DFT results

SeO2 in Pmc2_1, no. 26 was studied in an optimally tuned hybrid with spin-orbit coupling, where its theoretical electronic band gap equals 6.0 eV.
The (0001) surface of Ir2CuB2 in P-3m1 (slab: large) was studied in r²SCAN, where its CO adsorption energy using the regularized-restored SCAN (r²SCAN) functional equals -2.30 eV.
Within r2SCAN+U, the (10-1) surface of Ti2O3 in C2/c (on: cation) is found to have a ΔE_ads(CO) at a metal/metalloid cation site of -0.81 eV, a ΔE_ads(H2O) at a metal/metalloid cation site of -1.10 eV and an E_ads(CO) − E_ads(H2O) on a metal or metalloid ion of 0.28 eV.
HfPbO3 (11-20) in R3c, no. 161 was studied in r²SCAN, where its surface formation energy equals 1.3 J m⁻².
Within r2SCAN+rVV10, K2SiAs2 in Ibam, no. 72 is found to have a magnetic moment of 0.0 μB/atom.
Ga2Mg4N (101) in I4_1/amd, no. 141 was studied in r²SCAN, where its surface formation energy equals 1.0 J m⁻².
Bi2SbTe3 in P-3m1, no. 164 was studied in r2SCAN+D4, where its bulk modulus K equals 29 GPa.
W24N47Cl in P1 (gap: own, wavelength: 1000, thickness: 500) was studied in r²SCAN, where its theoretical energy of the absorption threshold above the fundamental gap equals 0.39 eV, its theoretical Kane energy EP of the lowest direct interband transition equals 0.02 eV, its index of refraction n for 1000 nm light equals 3.18 and its birefringence at 1000 nm equals 0.331.
Within r2SCAN+rVV10, BiAgO2 (01-12) in R-3m, no. 166 is found to have a surface formation energy of 0.1 J m⁻².
Within r²SCAN, Ti5HfBaO3N5 in I4/mmm, no. 139 is found to have an E_form of -2.5 eV/atom.
Within r2SCAN+rVV10, AgMg2AlTe4 in I-42m is found to have a bulk modulus K of 43 GPa.
Within r²SCAN, CuNiSb2 in P-3m1, no. 164 is found to have a theoretical density of 8.31 g cm⁻³, a ΔE vs. competing phases of 14 meV per atom, an energy of cohesion of 3.54 eV/atom and a density of states at the Fermi energy of 0.35 per eV per atom.